First-principles data

monoclinic indium gallium zinc oxide (space group P2/m, monoclinic), hafnium–vacancy defect pair (Hf(In)–V(Zn)), Ga and Zn ordered in rows, charge 0, spin 1/2, on the In site with 6 O at a mean 2.19 Å, about C1 symmetry, nucleus: Zn with 4 O at 1.97 to 1.99 Å, 1.99 Å from the atom with the most spin by r²SCAN on HSE06 geometries (remark: this charge is never the stable one; the isotropic part lacks core polarization) -> a_iso(⁶⁷Zn) -16.2 MHz, Zn-67 anisotropic HFCC A_dip (A∥ = A_iso + 2A_dip) -1.65 MHz
wurtzite ZnO (space group P63mc), vanadium (V, which isn't a vacancy) on Zn's site, charge +2, spin 1/2, about Cs symmetry, nucleus: Zn with 4 O at 1.93 to 2.09 Å, 3.31 Å from the atom with the most spin, mean of 2 alike by DD-PBE0 on HSE06 geometries (remark: the isotropic part lacks core polarization) -> a_iso(⁶⁷Zn) 4.75 MHz, Zn-67 anisotropic HFCC A_dip (A∥ = A_iso + 2A_dip) 0.36 MHz